transition-state theory on optB88-vdW//r2SCAN+rVV10 run on OH-terminated amorphous SiO2 (4.1 OH nm⁻²), reaction O-H* + ZrCp(NMe2)3 → O-Zr(C5H5)(NMe2)2* + HNMe2 (ZrCp(NMe2)3 = (cyclopentadienyl)tris(dimethylamido)zirconium) at a full inhibitor layer of (dimethylamino)trimethylsilane (bound by SiMe3(NMe2) + H* → SiC3H9* + C2H7N; 2.8 per nm²), less one molecule per cell,, cell footprint 1.45 nm², gas pressure set to 10 Pa (remark: not checked against measurements; an unconfirmed saddle; one patch of a glass that a learned potential made; the slab has a lower form; with estimated vibrations) finished: Arrhenius activation energy for reaction from the adsorbed state (250 °C) = 0.12 eV, log10 of the first-order rate constant for reaction of the adsorbed species, in s⁻¹, at 250 °C = 10.5, log10 k_r (reverse reaction, k_r in s⁻¹) at 250 °C = 10.5, log10 γ (γ = reaction probability per collision) at 250 °C = -0.1
transition-state theory on rev-vdW-DF2//r2SCAN+rVV10 run on pristine (100) surface of TiN, reaction C4H7O* + H2O → butanal + OH* at a full inhibitor layer of butanal (bound by butanal → C4H7O* + ½ H2; 5.6 per nm²), cell footprint 1.78 nm², gas pressure set to 10 Pa (remark: r2SCAN+rVV10 missed its lab check on layers' densities and losses; includes a rearrangement of the surface) finished: Arrhenius activation energy for reaction from the adsorbed state (250 °C) = 0.57 eV, log10 of the first-order rate constant for reaction of the adsorbed species, in s⁻¹, at 250 °C = 8.3
transition-state theory on rev-vdW-DF2//r2SCAN+rVV10 run on clean (110) facet of W, reaction Hf(MeCp)2Me(OMe) → Hf(MeCp)2(OMe)* + Me* (Hf(MeCp)2Me(OMe) = methoxo(methyl)bis(methylcyclopentadienyl)hafnium) at a full inhibitor layer of aniline (bound by aniline → C6H6N* + ½ H2; 2.7 per nm²), less one molecule per cell,, cell footprint 1.48 nm², gas pressure set to 10 Pa (remark: not checked against measurements; a lower path may exist; an unconfirmed saddle; with estimated vibrations) finished: Arrhenius activation energy for reaction from the adsorbed state (250 °C) = 0.77 eV, log10 of the first-order rate constant for reaction of the adsorbed species, in s⁻¹, at 250 °C = 2.3, log10 of the forward rate per site in s⁻¹ at 250 °C, ignoring the reverse reaction = -3.7
transition-state theory on rev-vdW-DF2//r2SCAN+rVV10 run on Cu(100), with half a layer of Cl in fourfold hollows (c(2×2)), reaction RuO4 → RuO3(Cl)* + O* (insertion of its Ru=O into the surface's bond to Cl, with what it took from the surface in brackets, in which further bonds part too), 1.01 nm² cell, gas at 10 Pa (remark: this method missed its lab check on sticking probabilities; a higher saddle may lie on the way; the saddle may be that of another motion) finished: Arrhenius activation energy for reaction from the adsorbed state (250 °C) = 1.29 eV, log10 of the first-order rate constant for reaction of the adsorbed species, in s⁻¹, at 250 °C = -2.1, log10 of the forward rate per site in s⁻¹ at 250 °C, ignoring the reverse reaction = -11.1
transition-state theory on HSE06-D3(BJ)//r2SCAN+rVV10 run on amorphous HfO2 with 6.7 OH per nm², reaction O-H* + HfI4 → O-HfI3* + HI at a full inhibitor layer of (dimethylamino)trimethylsilane (bound by SiMe3(NMe2) + H* → SiC3H9* + C2H7N; 2.5 per nm²), 1.19 nm² cell, gas at 10 Pa (remark: not checked against measurements; one patch of a glass that a learned potential made; with estimated vibrations) finished: Arrhenius activation energy for reaction from the adsorbed state (250 °C) = 1.43 eV, log10 k_r (reverse reaction, k_r in s⁻¹) at 250 °C = 0.2, activation energy from the local Arrhenius slope for gaseous product desorption at 250 °C = 0.44 eV, log10[k_des(product) (s⁻¹)] at 250 °C = 11.3, log10 γ (γ = reaction probability per collision) at 250 °C = -3.8